Calculated properties

formula  case  method  remark  result
Mg substituting for Zn, with H added, near the a-HfO2/a-InGaZn4O7 interface  2.3 Å deep in a-InGaZn4O7, measured from interface 1  r2SCAN  one site in one model; this method missed its lab check  O–H interatomic distance, q = +1 0.980 Å; harmonic ν(O-H) at charge state +1 3387 cm^-1; anharmonic ν(O-H), q = +1 3089 cm^-1; harmonic O-D bond-stretching wavenumber, charge state q = +1 2466 cm^-1; anharmonically corrected O-D stretch wavenumber for charge state +1 2309 cm^-1
V_O + H near the interface of a-HfO2 on a-In2O3  5.4 Å deep in a-HfO2, measured from interface 1  r2SCAN  one site in one model; the passivant doesn't stay bonded at the defect; this method missed its lab check  O–H interatomic distance, q = +3 0.974 Å; harmonic ν(O-H) at charge state +3 3599 cm^-1; anharmonic ν(O-H), q = +3 3411 cm^-1; harmonic O-D bond-stretching wavenumber, charge state q = +3 2620 cm^-1; anharmonically corrected O-D stretch wavenumber for charge state +3 2520 cm^-1
Sn on Ga's site with added H near the interface of amorphous Al2O3 on amorphous InGaZnO4  0.6 Å into the amorphous InGaZnO4 from interface 1  r2SCAN  one site in one model; this method missed its lab check  O–H interatomic distance, q = +2 0.973 Å; harmonic ν(O-H) at charge state +2 3580 cm^-1; anharmonic ν(O-H), q = +2 3353 cm^-1; harmonic O-D bond-stretching wavenumber, charge state q = +2 2607 cm^-1; anharmonically corrected O-D stretch wavenumber for charge state +2 2487 cm^-1
a Ga dangling bond (backed by three N) with added OH near the interface of Al2SiO5 on GaN(0001)  0.8 Å into the GaN from interface 1, the Ga face, (0001), of GaN against Al2SiO5  r2SCAN  one site in one model; the passivant also bonds to other atoms; this method missed its lab check  O–H interatomic distance, q = 0 0.966 Å; harmonic ν(O-H) at charge state 0 3707 cm^-1; anharmonic ν(O-H), q = 0 3518 cm^-1; harmonic O-D bond-stretching wavenumber, charge state q = 0 2699 cm^-1; anharmonically corrected O-D stretch wavenumber for charge state 0 2598 cm^-1
V_O with added H near the a-SiO2/a-InGaZnO4 interface (model 2)  2.1 Å deep in a-InGaZnO4, measured from interface 2  r2SCAN  one site in one model; the passivant doesn't stay bonded at the defect; its depth differs with its charge; this method missed its lab check  O–H interatomic distance, q = +3 1.003 Å; harmonic ν(O-H) at charge state +3 2958 cm^-1; anharmonic ν(O-H), q = +3 2514 cm^-1; harmonic O-D bond-stretching wavenumber, charge state q = +3 2154 cm^-1; anharmonically corrected O-D stretch wavenumber for charge state +3 1927 cm^-1
an O vacancy with added H near the interface of amorphous Al2O3 on amorphous In3GaZn2O8  5.2 Å into the amorphous Al2O3 from interface 1  r2SCAN  one site in one model; the passivant doesn't stay bonded at the defect; this method missed its lab check  O–H interatomic distance, q = +3 0.973 Å; harmonic ν(O-H) at charge state +3 3578 cm^-1; anharmonic ν(O-H), q = +3 3352 cm^-1; harmonic O-D bond-stretching wavenumber, charge state q = +3 2605 cm^-1; anharmonically corrected O-D stretch wavenumber for charge state +3 2485 cm^-1
V_O + H near the interface of a-HfO2 on a-In3GaZn2O8  0.5 Å deep in a-In3GaZn2O8, measured from interface 1  r2SCAN  one site in one model; the passivant doesn't stay bonded at the defect; this method missed its lab check  O–H interatomic distance, q = +3 0.972 Å; harmonic ν(O-H) at charge state +3 3615 cm^-1; anharmonic ν(O-H), q = +3 3421 cm^-1; harmonic O-D bond-stretching wavenumber, charge state q = +3 2632 cm^-1; anharmonically corrected O-D stretch wavenumber for charge state +3 2528 cm^-1
Al_In + H near the a-Al2O3/bixbyite-In2O3(001) interface  distance to interface 1: 6.6 Å, bixbyite In2O3 side  r2SCAN  one site in one model; this method missed its lab check  O–H interatomic distance, q = +1 0.984 Å; harmonic ν(O-H) at charge state +1 3345 cm^-1; anharmonic ν(O-H), q = +1 3080 cm^-1; harmonic O-D bond-stretching wavenumber, charge state q = +1 2435 cm^-1; anharmonically corrected O-D stretch wavenumber for charge state +1 2294 cm^-1
V_O + H near the interface of a-Al2O3 on a-InGaZn4O7  6.4 Å deep in a-InGaZn4O7, measured from interface 1  r2SCAN  one site in one model; the passivant doesn't stay bonded at the defect; this method missed its lab check  O–H interatomic distance, q = +3 0.973 Å; harmonic ν(O-H) at charge state +3 3607 cm^-1; anharmonic ν(O-H), q = +3 3405 cm^-1; harmonic O-D bond-stretching wavenumber, charge state q = +3 2626 cm^-1; anharmonically corrected O-D stretch wavenumber for charge state +3 2519 cm^-1
gaseous Hhfac⁺  doublet, cation of: hexafluoroacetylacetone (enol)  ωB97X-D3(BJ)  -  r(O–H) 1.036 Å; r(C–H) 1.096 Å
Ga dangling bond (backed by three N) with added OH near the interface of SiO2 on the polar faces of GaN  interface 1 (SiO2 on Ga-polar GaN(0001)), 0.7 Å into the GaN  r2SCAN  one site in one model; the defect moves or rebonds away from this site; this method missed its lab check  O–H interatomic distance, q = +2 0.987 Å; harmonic ν(O-H) at charge state +2 3238 cm^-1; anharmonic ν(O-H), q = +2 2920 cm^-1; harmonic O-D bond-stretching wavenumber, charge state q = +2 2357 cm^-1; anharmonically corrected O-D stretch wavenumber for charge state +2 2190 cm^-1
Al on Ga's site with added H near the interface of amorphous Al2O3 on amorphous InGa3Zn2O8  0.3 Å into the amorphous InGa3Zn2O8 from interface 1  r2SCAN  one site in one model; this method missed its lab check  O–H interatomic distance, q = +1 0.996 Å; harmonic ν(O-H) at charge state +1 3155 cm^-1; anharmonic ν(O-H), q = +1 2832 cm^-1; harmonic O-D bond-stretching wavenumber, charge state q = +1 2297 cm^-1; anharmonically corrected O-D stretch wavenumber for charge state +1 2128 cm^-1
Ga vacancy decorated with 3 H near the a-HfO2/a-InGa3Zn2O8 heterointerface  3.0 Å deep in a-InGa3Zn2O8, measured from interface 1  r2SCAN  one site in one model; this method missed its lab check  O–H interatomic distance, q = 0 0.995 Å; harmonic ν(O-H) at charge state 0 3122 cm^-1; anharmonic ν(O-H), q = 0 2749 cm^-1; harmonic O-D bond-stretching wavenumber, charge state q = 0 2273 cm^-1; anharmonically corrected O-D stretch wavenumber for charge state 0 2080 cm^-1
defect complex V_O + 2 H near the heterointerface of an amorphous Al2O3 film on amorphous SiO2  0.6 Å deep in a-Al2O3, measured from interface 1  r2SCAN  one site in one model; this method missed its lab check  O–H interatomic distance, q = +2 0.967 Å; harmonic ν(O-H) at charge state +2 3716 cm^-1; anharmonic ν(O-H), q = +2 3539 cm^-1; harmonic O-D bond-stretching wavenumber, charge state q = +2 2705 cm^-1; anharmonically corrected O-D stretch wavenumber for charge state +2 2611 cm^-1
Si substituting for Ga, with H added, near the a-HfO2/a-InGaZnO4 interface  2.8 Å deep in a-InGaZnO4, measured from interface 1  r2SCAN  one site in one model; this method missed its lab check  O–H interatomic distance, q = +2 0.992 Å; harmonic ν(O-H) at charge state +2 3149 cm^-1; anharmonic ν(O-H), q = +2 2772 cm^-1; harmonic O-D bond-stretching wavenumber, charge state q = +2 2293 cm^-1; anharmonically corrected O-D stretch wavenumber for charge state +2 2097 cm^-1
an O dangling bond (backed by two Al) with added H near the interface of amorphous Al2O3 on monolayer MoS2  2.1 Å into the amorphous Al2O3 from interface 2  r2SCAN+rVV10  one site in one model; this method missed its lab check  O–H interatomic distance, q = 0 0.975 Å; harmonic ν(O-H) at charge state 0 3498 cm^-1; anharmonic ν(O-H), q = 0 3227 cm^-1; harmonic O-D bond-stretching wavenumber, charge state q = 0 2547 cm^-1; anharmonically corrected O-D stretch wavenumber for charge state 0 2404 cm^-1